Formula & Symmetry & System & Method & Remark & Highest zone-center phonon frequency [cm-1] \\
\hline
HfAuCu4 & F-43m & - & r2SCAN meta-GGA & without LO-TO splitting & 339 \\
In8P7As & P3m1 & - & r2SCAN meta-GGA & without LO-TO splitting & 336 \\
Nb4Ni4SiGe3 & I4mm & +1.5% uniaxial strain along [110] & r2SCAN meta-GGA & without LO-TO splitting & 395 \\
L12 ZrPt3 & Pm-3m & +0.75% biaxial strain in the (001) plane & MACE-MPA-0 (machine-learned potential) & without LO-TO splitting & 184 \\
Cs2AsCl5 & I4mm & - & DFT (PBEsol) & without LO-TO splitting & 363 \\
TiCo2Ga & Fm-3m & - & r2SCAN meta-GGA & without LO-TO splitting & 273 \\
hexagonal Ca$_{2}$SrCl$_{6}$ & P$\bar{6}$2m & - & vdW-DF2 & without LO-TO splitting & 239 \\
tetragonal Cu$_{2}$ZnBr$_{4}$ & P$\bar{4}$2m & at 3 GPa & HSE06 hybrid DFT & without LO-TO splitting & 222 \\
Ti3Mn2Pd & P4/mmm & on the lattice of Hf3Mn2Pd & DFT (PBEsol) & without LO-TO splitting & 295 \\
MgHgTe2 & P-4m2 & +1% biaxial strain in the (001) plane & BLYP & without LO-TO splitting & 237 \\
rhombohedral NaDyS$_{2}$ & R$\bar{3}$m & -1% biaxial strain in the (11-20) plane & DFT (PBEsol) & without LO-TO splitting & 268 \\
orthorhombic LaPd$_{2}$SbAs & Cmcm & on the lattice of LaMn2SbAs & r2SCAN meta-GGA & without LO-TO splitting & 172 \\